DFT results

compound & space group & system & method & remark & substitution energy [eV] \\
\hline
Ti$_6$CSb & R$\bar{3}$, No. 148 & Sn$_{Sb}$, 1 out of 4 & LDA & doubtful: it includes the strain energy of another functional's geometry & 0.45 \\